| Crystal | Space group | System | Functional | Remark | Result |
|---|---|---|---|---|---|
| Ra4OF6 | P42/nmc | - | r2SCAN | - | E_form -3.76 eV atom⁻¹ |
| Ti16N | P-3m1, no. 164 | spin polarization neglected | r2SCAN | - | E_form -0.24 eV atom⁻¹ |
| MgAg3Al | P4/mmm | - | r2SCAN | - | mass density 7.31 g cm⁻³; formation energy with respect to competing phases 37 meV/atom; cohesive energy Ec 2.88 eV atom⁻¹; electronic DOS g(EF) 0.23 per eV per atom |
| Zr3SnC | Cmcm, no. 63 | (010) face | r2SCAN | - | γ_surf 1.67 J m⁻² |
| FeNi4 | Cmmm, no. 65 | (001) face | r2SCAN | - | γ_surf 2.61 J m⁻² |
| LaGd3Mo6O24 | P1, no. 1 | - | r2SCAN | - | G-modulus 30 GPa; modulus of elasticity in tension 78 GPa |
| Zr3AsTe3 | P21/m | (001) surface | r2SCAN | - | r2SCAN E_ads(H2O, molecular) -0.80 eV |
| BaPdO2 | Cmcm, no. 63 | neutral V_{O} center, oxygen chemical potential at its upper limit | r2SCAN | - | energy of formation 3.19 eV |
| Ca2Al3Si | R-3m, no. 166 | (21-31) face | r2SCAN | - | γ_surf 0.97 J m⁻² |
| CaLaAl | P63/mmc | - | r2SCAN | - | bulk modulus B 40 GPa |
| V(SH)S | P21/m, no. 11 | - | r2SCAN | the magnetic order is undecided | magnetization M 0.00 Bohr magnetons per atom |
| ThWSi2 | Pnma, no. 62 | - | LDA | - | mass density 10.68 g cm⁻³; electronic DOS g(EF) 0.51 per eV per atom |